[optB88-vdW//r2SCAN+rVV10] bare W(110), reaction SiH2I2 → SiH2I* + I* at a full inhibitor layer of butanethiol (bound by BuSH → C4H9S* + ½ H2; 6.1 per nm²), less one molecule per cell,, 1.48 nm² cell (remark: not checked against measurements; a product has no bond to the surface, and might desorb; other bonds change too; the inhibitors move aside, over an unknown barrier; the reference layer relaxed to a lower form): reaction energy (from the separated reactants to the adsorbed products) = -2.24 eV
[ωB97M-V//r2SCAN+rVV10] amorphous HfO2 surface with an OH density of 6.7 nm⁻², tetrakis(dimethylamido)hafnium adsorbed on a full inhibitor layer of 1-hexyne (bound by BuCCH + OH* → C6H9* + H2O; 5.0 per nm²), less one molecule per cell,, surface cell area 1.19 nm² (remark: not checked against measurements; one patch of a glass that a learned potential made): molecular adsorption energy (negative if bound) = -1.00 eV
[r2SCAN+rVV10] clean (100) surface of TiN, reaction Ru(tmm)(CO)3 → Ru(tmm)(CO)2* + CO* (Ru(tmm)(CO)3 = tricarbonyl(trimethylenemethane)ruthenium) at a full inhibitor layer of isopropanol (bound by iPrOH → C3H7O* + ½ H2; 5.0 per nm²), surface cell area 1.78 nm² (remark: not checked against measurements): transition-state energy (relative to the separated reactants) = 1.92 eV, activation barrier (from the adsorbed state) = 2.38 eV, shift of the transition-state energy by the inhibitor (inhibited less uninhibited surface, each at its best site) = 2.68 eV, reaction energy (from the separated reactants to the adsorbed products) = 0.71 eV
[r2SCAN+rVV10] Cu(111) (clean surface), reaction Al(iBu)3 → AlC8H18* + C4H8* + H* (in which further bonds part too; Al(iBu)3 = triisobutylaluminium), surface cell area 1.48 nm²: Bader charge of the reacting C atom at the transition state = 0.00 e, Bader charge of the reacting H atom at the transition state = -0.25 e